Compound	Space group	Case	Method	Theoretical minimum vertical band gap [eV]
GaAlNAs	P2221	(110) surface, 7.1 Å film	HSEsol	1.702